Calculations on zinc blende GeC with HSE06@PBE yield a theoretical band-gap energy of 2.41 eV.
Calculations on tetragonal MgC$_2$ in I4/mmm with DFT (PBEsol) yield a theoretical band-gap energy of 1.33 eV.
With DFT-LDA, we obtain for Cd2Zn6S6TeSe in Pm (+2% biaxial strain in the (100) plane) a conduction-band effective mass of 0.10 mₑ.
With DFT-LDA, we obtain for hexagonal NbTaN$_2$ in P-6m2 (P-6m2-ordered, unlike-pair fraction 25%) a density of states N(E) averaged over approximately E$_F$ ± 0.4 eV of 0.126 states/eV per atom.
With DFT (r2SCAN), we obtain for a 2D slab of CoCl$_2$ (uniaxial strain of +4% parallel to the shortest primitive vector, no Poisson relaxation) an E$_{vac}$ − E$_{VBM}$ of 7.07 eV.
Calculations on ZrTiO4 in P2/c (+1% biaxial strain in the (010) plane) with DFT (PBEsol) (remark: doubtful) yield a directionally averaged hole effective mass (harmonic mean) of 1.696 mₑ.
With DFT (PBEsol), we obtain for orthorhombic ZrHf$_2$NbN$_4$ in Cmmm (uniaxial [010] strain of +2.4%) a density of states N(E) averaged over approximately E$_F$ ± 0.2 eV of 0.367 states/eV per atom, a strain energy of 10.79 meV atom⁻¹ and a uniaxial stress (+ tensile, − compressive) of 12.77 GPa.
With DFT (r2SCAN), we obtain for monoclinic AlTaO$_4$ in C2/m (uniaxial [010] strain of -0.75%) (remark: doubtful) a conduction-band effective mass of 1.27 mₑ.